Simulation summary

surface-fluorinated monoclinic HfO₂(001) bearing 7.6 bridging fluorine atoms per square nanometer, C atom (bonded to 2 O) of intact adsorbed CO2, coverage = 0.95/nm2 / PBEsol ΔSCF on r2SCAN+rVV10 geometries (remark: not checked against measurements; one of several forms of this termination; the surface is metastable, as it has a lower form; less sure, as electrons probably drifted into a level that the hole pulls down) / core-level C 1s binding-energy shift (relative to C bonded to 2 O in gaseous CO2) -0.55 eV
amorphous SiO₂ with 4.1 OH groups/nm², C atom (in C2H5OSi; bonded to 2 H, O and C) of the adsorbed product of the step O-H* + (O)2Si(OEt)2* → (O)3Si(OEt)* + EtOH (earlier: Si(OEt)4 binds at O-H and loses OEt as EtOH, then the grafted group loses OEt as EtOH to another O-H), coverage = 0.69/nm2 / r2SCAN ΔSCF on r2SCAN+rVV10 geometries (remark: not checked against measurements; one small patch, and a learned potential made the glass; the surface is metastable, as it has a lower form; the product may have lower forms) / core-level C 1s binding-energy shift (relative to C bonded to 2 H, O and C in gaseous Si(OEt)4) 0.00 eV / initial-state part of the C 1s shift (relative to C bonded to 2 H, O and C in gaseous Si(OEt)4) 0.48 eV / final-state (screening) part of the C 1s shift (relative to C bonded to 2 H, O and C in gaseous Si(OEt)4) -0.48 eV